First-principles data

HSE predicts that Ni at the Ti position in anatase titanium dioxide (charge +1, spin 1/2, about Cs symmetry, nucleus: Ti with 6 O at 1.87 to 2.39 Å, 2.39 Å from the atom with the most spin) (remark: not checked against measurements; a lower, rearranged state exists) has a ⁴⁷Ti quadrupolar coupling constant of 33.9 MHz and an asymmetry parameter η of 0.13.